First-principles data

compound & symmetry & case & method & result \\
\hline
CsGaSnTe3 & Cmcm & 119Sn Mössbauer spectrum & r2SCAN+rVV10 & Sn Mössbauer shift δ (w.r.t. CaSnO$_3$ or SnO$_2$) 3.55 mm/s; Sn quadrupole splitting 0.13 mm/s; zz component of the Sn electric-field-gradient tensor in its principal axis system -1.50 ×10²¹ V/m²; electric field gradient asymmetry η at the tin nucleus 0.68 \\
SnVF$_2$ & C2/m & Mössbauer signal from 119Sn nuclei & r2SCAN+rVV10 & Sn Mössbauer shift δ (w.r.t. CaSnO$_3$ or SnO$_2$) 2.92 mm/s; Sn quadrupole splitting -0.55 mm/s; zz component of the Sn electric-field-gradient tensor in its principal axis system 6.56 ×10²¹ V/m²; electric field gradient asymmetry η at the tin nucleus 0.25 \\
Ac$_2$MgSnO$_6$ & P2$_1$/c & Mössbauer signal from 119Sn nuclei & r²SCAN & Sn Mössbauer shift δ (w.r.t. CaSnO$_3$ or SnO$_2$) 0.12 mm/s; Sn quadrupole splitting -0.08 mm/s; zz component of the Sn electric-field-gradient tensor in its principal axis system 0.86 ×10²¹ V/m²; electric field gradient asymmetry η at the tin nucleus 0.95 \\
In$_3$GaSn & P2$_1$/m & Mössbauer signal from 119Sn nuclei & r²SCAN & Sn Mössbauer shift δ (w.r.t. CaSnO$_3$ or SnO$_2$) 2.79 mm/s; Sn quadrupole splitting 0.30 mm/s; zz component of the Sn electric-field-gradient tensor in its principal axis system -3.36 ×10²¹ V/m²; electric field gradient asymmetry η at the tin nucleus 0.63 \\
AuSnTe3 & P-1 & 119Sn Mössbauer spectrum & r2SCAN+rVV10 & Sn Mössbauer shift δ (w.r.t. CaSnO$_3$ or SnO$_2$) 3.33 mm/s; Sn quadrupole splitting 0.87 mm/s; zz component of the Sn electric-field-gradient tensor in its principal axis system -10.3 ×10²¹ V/m²; electric field gradient asymmetry η at the tin nucleus 0.40 \\
La$_5$Sn$_3$O & P6$_3$/mcm & Mössbauer signal from 119Sn nuclei & r²SCAN & Sn Mössbauer shift δ (w.r.t. CaSnO$_3$ or SnO$_2$) 1.92 mm/s; Sn quadrupole splitting -0.91 mm/s; zz component of the Sn electric-field-gradient tensor in its principal axis system 10.7 ×10²¹ V/m²; electric field gradient asymmetry η at the tin nucleus 0.40 \\
Sr$_6$SnO$_8$ & Fm-3m & Mössbauer signal from 119Sn nuclei & r²SCAN & Sn Mössbauer shift δ (w.r.t. CaSnO$_3$ or SnO$_2$) 0.28 mm/s; Sn quadrupole splitting 0.00 mm/s \\
Au$_4$GaSnSb$_2$ & I4/mmm & Mössbauer signal from 119Sn nuclei & r²SCAN & Sn Mössbauer shift δ (w.r.t. CaSnO$_3$ or SnO$_2$) 2.39 mm/s; Sn quadrupole splitting -1.30 mm/s; zz component of the Sn electric-field-gradient tensor in its principal axis system 15.7 ×10²¹ V/m²; electric field gradient asymmetry η at the tin nucleus 0.00 \\